At the r2SCAN+rVV10 level, Ag2SbTe (P-6m2, #187) shows a bulk elastic modulus of 75 GPa. At the r2SCAN level, LuPtGe (Pnma, #62) shows a mass per unit volume of 13.25 g/cm³, an energy above the convex hull of competing phases of -81 meV atom⁻¹, an atomization energy per atom of 5.81 eV/atom and a DOS at EF of 0.34 per eV per atom. At the r2SCAN level, Ba2PtAu (Amm2, #38) shows a ΔHf of -0.83 eV/atom. At the r2SCAN level, CaPt2Ge2 (P4/nmm, #129) shows a V/N of 18.8 Å3/atom. According to PBEsol, the (10-10) facet of Ti3MoGa2 (P-3m1, #164) has a WF of 3.99 eV. At the r2SCAN+rVV10 level, Y3ZrO (P4/mmm, #123) shows a ΔHf of -1.19 eV/atom. At the r2SCAN+rVV10 level, CuNb2Te4 (P2_1/m, #11) shows a ΔHf of -0.45 eV/atom. According to r2SCAN, the (221) facet of CaCl2 (calcium chloride) (Pbcn, #60) has a surface energy per unit area of 0.32 J/m². According to r2SCAN, ThFe2Ge2 (I4/mmm, #139) has a V/N of 17.6 Å3/atom. According to r2SCAN, EuGdAlO4 (I4mm, #107) has a mass per unit volume of 7.97 g/cm³, an energy above the convex hull of competing phases of 6 meV atom⁻¹ and an atomization energy per atom of 6.44 eV/atom. According to r2SCAN+rVV10, with independent particles, Sc3Te2Se2 (C2/m, #12) has a thin-film extinction coefficient (k) at λ = 193 nm of 1.50 and a film n at 193 nm of 1.87. According to AMSET (on r2SCAN's bands), Cd2Ge3O8 (C2/m, #12) has a photodiode electron mobility μn of 194.1 cm²/Vs and a hole drift mobility in the photodiode of 7.8 cm²/Vs. According to HSE06+D3, InSbS3 (Pnma, #62) has a magnetic moment of 0.00 μ_B/atom. According to r2SCAN+rVV10, from the optical spectrum, In3Te2Se2 (C2/m, #12) (wavelength: 633, thickness: 10) has an intraband plasma frequency of 3.47 eV. At the HSE06 level, Mg2Sc3CrS8 (R-3m, #166) shows a HSE06 maximum zone-center phonon frequency without the non-analytical term correction of 382 cm⁻¹, an IR intensity of the strongest mode (HSE06) of 2057 km/mol per formula unit, a volume-normalized sum of all IR mode intensities calculated with HSE06 of 26.79 km/mol per Å³, a HSE06-calculated ratio of the strongest infrared line's strength to the summed strength of all lines of 26 % and a HSE06 frequency of the most intense IR mode of 259 cm⁻¹. According to Boltzmann equation in r2SCAN, Cu6MnNbSe8 (F-43m, #216) has a coherence fraction κC/(κP + κC) at room temperature from r2SCAN BTE calculations of 2.43 % and a mean relative phonon linewidth at room temperature (r2SCAN) of 2.5 %. According to AMSET (on HSE06's bands), BiSbS3 (Pnma) (wavelength: 980, thickness: 1500, diameter: 30, bias: 3, gap: HSE06, bands: hse06, hole mobility: 5.2) (remark: with an input set by hand) has a photodiode electron mobility μn of 53.1 cm²/Vs. At the HISS level, Ga2CS (I-42d) shows a computed HISS band gap of 2.90 eV and a computed excess of the smallest direct bandgap over the fundamental bandgap at the HISS level of 0.00 eV. According to r2SCAN, the (100) facet of CuInSiS4 (I-4, #82) has an IP of 6.08 eV. According to r2SCAN, Y4SnN3 (P6_3/mmc, #194) has a phonon mean-free-path at a normalised accumulated thermal conductivity of 0.5 at room temperature (Peierls–Boltzmann equation, r²SCAN) of 18.7 nm and a four-phonon scattering fraction for heat-carrying modes at room temperature from the Boltzmann transport equation with r2SCAN of 3.6 %. According to HSE06, langasite-type CNGS has a magnetic moment of 0.00 μ_B/atom. At the GIPAW in r2SCAN-L, on the structure from r2SCAN level, Ag2MgGeSe4 (I-4, #82) shows a magnesium-25 NMR chemical shift of 57.6 ppm. According to r2SCAN, MgCd2O3 (Cmc2_1, #36) has a maximum directional lattice thermal conductivity at room temperature from the Boltzmann transport equation with r2SCAN of 11.18 W/(m·K). According to r2SCAN+rVV10, Mg2ZnS3 (Cc, #9) has a mass per unit volume of 2.71 g/cm³, an energy above the convex hull of competing phases of 50 meV atom⁻¹ and an atomization energy per atom of 3.83 eV/atom. According to HSE06, RbLuCdTe3 (Cmcm) has a computed band-gap energy of 2.18 eV. According to r2SCAN, Al2SiSe (I-42d, #122) has a ΔHf of -0.37 eV/atom. At the PBEsol level, La4Ni2InB6 (R-3m, #166) shows a mass per unit volume of 7.09 g/cm³, an energy above the convex hull of competing phases of -8 meV atom⁻¹ and a DOS at EF of 0.36 per eV per atom. According to r2SCANh, GaSbO4 (gallium antimonate) (Cmmm, #65) has a ΔHf of -1.80 eV/atom. At the r2SCAN+U level, LiV4O10 (Pm, #6) shows a V/N of 12.4 Å3/atom. According to r2SCAN, of the electrons alone, at long wavelengths, Mg2Zn3SeS4 (I-4m2, #119) has a refractive index anisotropy (Δn) of 0.031 and a refr. index of 2.194. According to r2SCAN, PtGaGe (Pnma, #62) has a V/N of 16.6 Å3/atom. According to r2SCAN, zircon-type titanium orthosilicate has a κph,a (300 K, r2SCAN BTE) of 9.44 W/(m·K), a BTE-calculated b-direction phonon thermal conductivity κph at room temperature in r2SCAN of 9.44 W/(m·K), a c-axis lattice thermal conductivity at room temperature from the Boltzmann transport equation with r2SCAN of 7.95 W/(m·K), a phonon mean-free-path at a normalised accumulated thermal conductivity of 0.5 at room temperature (Peierls–Boltzmann equation, r²SCAN) of 10.8 nm, an average lattice thermal conductivity κL at room temperature without isotope scattering (Boltzmann transport equation, r2SCAN) of 8.99 W/(m·K) and a four-phonon scattering fraction for heat-carrying modes at room temperature from the Boltzmann transport equation with r2SCAN of 8.5 %.